First-principles data

Q: What does DFT-PBEsol give for polar orthorhombic (space group No. 29) ZrO<sub>2</sub> with Ge on 6.25% of cation sites and uncompensated V_O on 3.12% of the O sublattice (zero stress, single Zr<sub>30</sub>Ge<sub>2</sub>O<sub>62</sub> SQS, single domain, axis 1 ∥ long axis, axis 3 ∥ P (fluorite reference)) (remark: not checked against measurements)?
A: The piezoelectric constant d31 is -4.1 pm/V, the piezoelectric constant d32 is -4.8 pm/V, the piezoelectric constant d15 is -9.0 pm/V and the piezoelectric constant d24 is 9.2 pm/V.

Task: estimate the ωB97M-V/SMD//B3LYP-D4 result for the aqueous cleavage of the Si-N bond of SiH2(NH2)-NHSiH3 (a cluster model of hydrogen-rich nitride or polysilazane) by HF with H3O⁺ (3 further explicit waters, etchant at 1 mol/L, its parts already together, associative path) (remark: this method missed its lab check).
Answer: Gibbs energy of the reactant complex relative to the separated reactants (25 °C) -23.4 kJ/mol, Gibbs energy of the first intermediate relative to the separated reactants (adduct, 25 °C) -27.6 kJ/mol, Gibbs energy of the second transition state relative to the separated reactants (4 H transfers, 25 °C) -8.3 kJ/mol, Gibbs energy of the second intermediate relative to the separated reactants (adduct, 25 °C) -59.6 kJ/mol, Gibbs energy of the third transition state relative to the separated reactants (Si-F forms and H transfer, 25 °C) -38.7 kJ/mol and Gibbs energy of the third intermediate relative to the separated reactants (adduct, 25 °C) -73.2 kJ/mol

Q: What does r²SCAN-D4/SMD//B3LYP-D4 give for the aqueous reaction Si(OSiH<sub>3</sub>)(NH<sub>2</sub>)<sub>2</sub>-NHSiH<sub>3</sub> + H<sub>3</sub>O⁺ (acid hydrolysis of the Si-N bond, silicon oxynitride cluster model) (explicit solvation by 3 further H2O, 1 mol dm⁻³ etchant, by an associative mechanism) (remark: this method missed its lab check)?
A: The Gibbs energy of the reactant complex relative to the separated reactants (25 °C) is -10.6 kJ/mol, the Gibbs energy of the first transition state relative to the separated reactants (Si-O forms, 25 °C) is 7.8 kJ/mol, the Gibbs energy of the first intermediate relative to the separated reactants (adduct, 25 °C) is -16.8 kJ/mol, the Gibbs energy of the second intermediate relative to the separated reactants (adduct, 25 °C) is -14.9 kJ/mol, the Gibbs energy of the third intermediate relative to the separated reactants (adduct, 25 °C) is -61.9 kJ/mol and the Gibbs energy of the fourth transition state relative to the separated reactants (Si-O forms, 25 °C) is -24.5 kJ/mol.

Task: estimate the DFT (r2SCAN) result for the vacancy-type Frank partial dislocation in cubic AlAs (F-43m) ((111) stacking fault bounded by 1/3⟨111⟩ partials running along ⟨110⟩, minimum-energy core found, arrayed dipoles with a core-to-core spacing of 17 Å) (remark: not checked against measurements).
Answer: shortest Al-As bond (at the Al core) 2.40 Å, longest Al-As bond (at the Al core) 2.58 Å, shortest Al-Al bond (at the Al core) 2.57 Å and longest Al-Al bond (at the Al core) 2.60 Å

Q: What does HSE06-D3(BJ)//r²SCAN+rVV10 with a CCSD(T) cluster correction give for the etch step (*O)3SnF + HF(g) + H2O(g) → (*O)2SnF2···*OH + H2O(g) (HF adding across the Sn-O back bond, with H2O as the proton's relay; Sn in place of the reacting Si atom) on α-cristobalite SiO<sub>2</sub> cut along the (101) plane and hydroxylated to 4.9 Q³ Si–OH groups per nm² (A<sub>cell</sub> = 1.63 nm²) (remark: not checked against measurements)?
A: The co-adsorption energy of both molecules before reaction (negative if bound) is -1.53 eV, the reaction energy (from the separated reactants to the separated products) is -0.68 eV, the reaction energy (from the separated reactants to the adsorbed products, before desorption) is -1.38 eV and the desorption energy of the gaseous product is 0.70 eV.

Q: What does r²SCAN-D4/SMD//B3LYP-D4 give for the aqueous cleavage of the Ga-P bond of Ga(OH)2(H2O)-PH2 (a cluster model of GaP) by H3PO4 (3 further explicit waters, etchant at 1 mol/L, a path on which the metal first binds the new group) (remark: this method missed its lab check; the metal has fewer neighbors than in many solids, so may react far more easily than its film; the metal may hold too few waters; ωB97M-V's barriers on metals are below measured ones)?
A: The Gibbs energy barrier at 25 °C (largest rise from the reactants or any minimum reached first) is 55.9 kJ/mol and the log10 of the Eyring rate per bond in s⁻¹ (25 °C, 1 mol/L of etchant) is 3.0.

Task: estimate the HSE06 on r²SCAN geometries result for an O atom (bonded to 1 Ga and 3 Zn; 3.91 Å from the defect) at an O vacancy holding one H (charge +1; as H on metal; the missing O was bonded to 2 In, 1 Ga and 1 Zn; nearest metals In at 2.0 Å, Zn at 2.2 Å, In at 2.8 Å, Ga at 3.3 Å and Ga at 3.5 Å) in amorphous InGaZnO4 (cooled at 270 K/ps) (remark: such values missed their lab check; a learned potential made the glass; includes a lasting rearrangement of the glass).
Answer: quadrupole coupling C_Q of ¹⁷O -3.83 MHz

Task: estimate the LAK on r²SCAN geometries result for an O vacancy (charge +1; the missing O was bonded to 2 Ga and 1 Zn; nearest metals Zn at 1.6 Å, Ga at 1.7 Å, Ga at 3.1 Å, Ga at 3.3 Å and Ga at 3.3 Å) in amorphous Ga-Zn oxide (Ga:Zn = 2:1) (remark: not checked against measurements; a learned potential made the glass; this form is never the stable one in HSE06).
Answer: standard deviation of the whole ESR pattern from In, Ga and H hyperfine splittings 52.4 mT, standard deviation of the whole ESR pattern from In, Ga and H hyperfine splittings (without the nucleus that adds most) 5.5 mT and participation ratio of the spin (as a share of a cell of about 170 atoms) 0.043

Task: estimate the harmonic transition-state theory on RPBE//rev-vdW-DF2 result for the reaction NH2* + O* → NH* + OH* on Si-terminated Mo3Si(110).
Answer: log10 of the backward rate constant in s⁻¹ (300 °C, per site at unit coverages) 8.5

Task: estimate the transition-state theory on ωB97M-V//r²SCAN+rVV10 result for H2 adsorbed on a full inhibitor layer of butanoic acid (bound by nPrCOOH + NH2* → C4H7O2* + NH3; 4.3 per nm²) on a-Si<sub>3</sub>N<sub>4</sub> slab terminated by NH<sub>2</sub> (4.3 nm⁻²) and NH (4.3 nm⁻²) (surface cell area 1.16 nm², p = 10 Pa) (remark: r2SCAN+rVV10 missed its lab check on layers' densities and losses; one patch of a glass that a learned potential made; the slab has a lower form).
Answer: log10 of the equilibrium fractional coverage by the intact molecule, ignoring reactions (250 °C) -7.5

Q: What does r²SCAN-D4//ωB97X-D3(BJ) give for gaseous Os(OH)3 (name: trihydroxoosmium) (remark: not checked against measurements; a ground state's spin is unsure)?
A: The adiabatic electron affinity is 1.01 eV and the anion vertical detachment energy is 1.11 eV.

Q: What does HSE06 on r²SCAN+rVV10 geometries give for a 5-layer stack of BN in Ab Bc Ab Bc Ab stacking (sites labeled bottom to top, uppercase for anions and lowercase for cations) (remark: not checked against measurements)?
A: The valence band maximum relative to the vacuum above (at K) is -6.621 eV, the share of the valence band maximum on layer 1 from the bottom is 47 %, the share of the valence band maximum on layer 2 from the bottom is 0.00 %, the share of the valence band maximum on layer 3 from the bottom is 5 %, the share of the valence band maximum on layer 4 from the bottom is 0.00 % and the share of the valence band maximum on layer 5 from the bottom is 47 %.

Task: estimate the DFT (r2SCAN) result for Si at the fcc Cu Σ5 (210)[001] symmetric tilt GB (one solute per 0.86 nm² of GB, occupying the Cu site that is most compressed) (remark: this method missed its lab check).
Answer: segregation energy from a substitutional site in bulk Cu (negative if bound) 0.02 eV

Q: What does r²SCAN+rVV10 give for the reaction B(CH3)3(g) → B(CH3)2* + CH3* (dissociative adsorption) at two neighbouring top atoms (bare Si and bare Si) on 4H-SiC (0001) surface with the remaining sites H-covered (in-plane supercell area 0.98 nm²)?
A: The B-Si distance at the transition state (a bond that the reaction forms) is 2.09 Å, the C-Si distance at the transition state (a bond that the reaction forms) is 2.19 Å, the B-C distance at the transition state (a bond that the reaction breaks) is 1.79 Å and the lower bound on the transition state's imaginary frequency is 396 cm-1.

Q: What does HSE06-D3(BJ)//r²SCAN+rVV10 give for the reaction AlH2* + F* + H2(g) → AlH3* + HF(g) at a top Al atom (originally bonded to 3 O and 3 F) on fluorinated α-Al<sub>2</sub>O<sub>3</sub>(0001) with 15.3 F/nm² (1.37 nm² slab cell) (remark: not checked against measurements)?
A: The reaction energy of the ligand's uptake is 1.92 eV.

Q: What does RPBE//r²SCAN+rVV10 give for the etch step PF3(g) → F (on 1 Si) + PF2 (on 1 Si) (PF3 breaking its P-F bond) on bare Si(100), with buckled dimers (p(2×2)) (1.18 nm² cell) (remark: not checked against measurements; a higher saddle may lie on the way)?
A: The activation barrier (from the adsorbed state) is 0.59 eV, the transition-state energy (relative to the separated reactants) is 0.35 eV and the reverse barrier is 1.61 eV.

Task: estimate the B3LYP-D4/C-PCM result for the first transition state in the aqueous cleavage of the Ge-O bond of Ge(OH)3-OSiH3 (a cluster model of SiGe's oxide) by HF (3 further explicit waters, etchant at 1 mol/L, associative path; at this point: Ge-F forms and 2 H transfers).
Answer: Ge-O distance (bond to the leaving group) 1.776 Å, magnitude of the imaginary frequency 145 cm-1, Ge-F distance (forming bond) 2.452 Å and angle between the forming bond and the bond to the leaving group 178 degrees

Q: What does HISS give for a nearest-neighbor N<sub>i</sub>–H<sub>i</sub> pair in monoclinic HfO<sub>2</sub> (total magnetic moment 1 μB for q = -1 and 0 μB for q = -2, metastable configuration at q = -2) (remark: one charge is never the lowest (negative U); the same atoms are lower as another defect; the host also self-traps holes; such values missed their lab check)?
A: The vertical emission energy if radiative (hole capture at charge -2) is 1.73 eV and the vertical photoionization energy (hole release from charge -1) is 5.25 eV.

Q: What does rev-vdW-DF2 + harmonic transition-state theory give for H diffusion into the Co/Si-terminated CoSi(100) surface (H coverage 1.3 × 10¹⁴ cm⁻², on-surface → subsurface (to 2.15 Å depth), lowest-energy site for each, w/o tunneling) (remark: not checked against measurements)?
A: The log10 of the rate constant in s⁻¹ (200 °C) is 2.2, the log10 of the rate constant in s⁻¹ (300 °C) is 4.1 and the log10 of the rate constant in s⁻¹ (400 °C) is 5.4.

Q: What does HSE06 on r²SCAN+rVV10 geometries give for N-doped tetragonal (P42/nmc) HfO<sub>2</sub> with N on 9.38% of anion sites and charge-compensating O vacancies on 4.69% of O sites (fully relaxed Hf<sub>32</sub>O<sub>55</sub>N<sub>6</sub> supercell) (remark: the same calculation in r2SCAN+rVV10 missed its lab check)?
A: The energy relative to the polar Pca21 phase is -9.8 meV per formula unit.

Task: estimate the HSE06-D3//r²SCAN+rVV10 result for MoO<sub>2</sub>Cl<sub>2</sub> on a chlorinated rutile TiO<sub>2</sub>(110) slab with 2.6 terminal and 2.6 bridging Cl per square nanometre (molecular adsorption, coverage 0.87 nm⁻²) (remark: not checked against measurements; depends on the slab's thickness).
Answer: adsorption energy (negative if bound) -1.53 eV

Q: What does DFT (LDA) give for rock salt Al0.75Sc0.25N with Lu on 8.33% of the cation sites (stress-free, one quasi-random Al32Sc12Lu4N48 cell) (remark: the same calculation in r2SCAN+rVV10 missed its lab check)?
A: The energy relative to the wurtzite phase is 56.6 meV per formula unit.

Task: estimate the r²SCAN on r²SCAN+rVV10 geometries result for a free-standing (-111) film of 5 cation layers cut from monoclinic (P21/c) Hf0.5Zr0.5O2 (Hf and Zr in alternate planes, with 3 H2O taken up on each face per 44 Å² cell) (remark: not checked against measurements; sensitive to the arrangement of H).
Answer: magnitude of the difference between its faces' vacuum levels 0.01 eV

Task: estimate the optB88-vdW//rev-vdW-DF2 result for the reaction BN(CH3)2* → N(CH3)2* + B* on W(110) (remark: the same calculation in rev-vdW-DF2 missed its lab check).
Answer: activation barrier from the adsorbed reactant 1.30 eV

Task: estimate the scalar-relativistic ωB97M-V result for a two-atom system of uncharged C and Cs in free space (lowest state identified, atoms colliding head-on, vs. initial relative kinetic energy) (remark: not checked against measurements).
Answer: distance of closest approach (at 1 eV) 1.819 Å, distance of closest approach (at 3 eV) 1.659 Å, distance of closest approach (at 10 eV) 1.422 Å, distance of closest approach (at 30 eV) 1.187 Å, distance of closest approach (at 100 eV) 0.916 Å and distance of closest approach (at 300 eV) 0.662 Å

Q: What does harmonic transition-state theory on rev-vdW-DF2 give for the surface step N<sub>2</sub>H<sub>4</sub>* + O* → NH<sub>2</sub>NH* + OH* on the (10-15) face of ruthenium (remark: this method missed its lab check on barriers; the barrier may be too low, as DFT didn't follow the whole path)?
A: The log10 of the forward rate constant in s⁻¹ (200 °C, per site at unit coverages) is 6.3, the log10 of the forward rate constant in s⁻¹ (300 °C, per site at unit coverages) is 7.3, the log10 of the forward rate constant in s⁻¹ (400 °C, per site at unit coverages) is 8.1 and the log10 of the backward rate constant in s⁻¹ (300 °C, per site at unit coverages) is 6.0.

Task: estimate the optB88-vdW//rev-vdW-DF2 result for Rh(CH<sub>2</sub>CHCH)(CO)<sub>2</sub> on Si-terminated RhSi(011) (MnP prototype, axes b < a < c) (remark: the same calculation in rev-vdW-DF2 missed its lab check).
Answer: formation energy (against Rh(s), CH4(g), H2O(g) and H2(g)) 5.00 eV

Q: What does transition-state theory on r²SCAN+rVV10 give for aniline adsorbed on a-Ta<sub>2</sub>O<sub>5</sub> with a surface OH coverage of 4.7 per nm² (surface cell area 1.27 nm², p = 10 Pa) (remark: not checked against measurements; one patch of a glass that a learned potential made; the slab has a lower form)?
A: The log10 of the equilibrium fractional coverage by the intact molecule, ignoring reactions (250 °C) is -0.7.

Q: What does r²SCAN+rVV10 give for Cl atom adsorbed on the clean Ag(111) surface (adsorbate loading of 0.87 per nm²)?
A: The deformation energy of the surface is 0.06 eV, the interaction energy of the deformed adsorbate and surface is -3.41 eV, the nonlocal dispersion term of the adsorption energy is -0.17 eV, the zero-point energy change on adsorption is 0.02 eV and the highest harmonic wavenumber of the adsorbate is 223 cm-1.

Q: What does DFT (r2SCAN) give for an O atom (neighbours Ga at 1.84 Å (which has 4 O), Ga at 1.99 Å (5 O), In at 2.19 Å (5 O); H at 1.93 Å; 1.93 Å from the defect) at interstitial H (charge 0; as H on metal; nearest metals Ga at 2.1 Å, Ga at 2.2 Å, Ga at 2.9 Å, Ga at 2.9 Å and In at 3.1 Å) in amorphous indium gallium oxide with an atomic In:Ga ratio of 1:5 (remark: a learned potential made the glass; the structure isn't a minimum in HSE06; this form is never the stable one in HSE06)?
A: The isotropic ¹⁷O hyperfine coupling is -71.0 MHz, the principal ¹⁷O hyperfine value (smallest in size) is -35.0 MHz, the principal ¹⁷O hyperfine value (middle in size) is -37.0 MHz and the principal ¹⁷O hyperfine value (largest in size) is -140 MHz.

Task: estimate the DFT (r2SCAN) result for Cl at the coincidence interface of Cu(111) with Al-terminated wurtzite AlN(0001) (one solute atom per 0.72 nm², matched at 13:9 surface cells, rotated by 13.9°, AlN strained by -2.2% and -2.2%) (remark: not checked against measurements; an idealized interface, with no sites tried inside the AlN).
Answer: segregation energy from a substitutional site in bulk Cu (negative if bound) (most stable site) -1.88 eV

Q: What does DFT (r2SCAN) give for an O atom (bonded to 2 Al at 1.84 to 1.85 Å and 1 W at 2.17 Å; 3.1 Å from the defect's centre; 2.2 Å into the amorphous Al2O3 from the electrode's outer plane) at Al on W's site (in the electrode's outer plane) in a stack of amorphous Al<sub>2</sub>O<sub>3</sub> sandwiched between W(110) electrodes with 6.2 additional O atoms/nm² (remark: one small model of the interface; the stack has a lower, rebuilt form; includes a wider rearrangement of the stack)?
A: The Bader charge of O (ground state) is -1.56 e and the gain of electrons on the atom with a core hole (in the bands within about 1 eV of the Fermi level) is -0.01.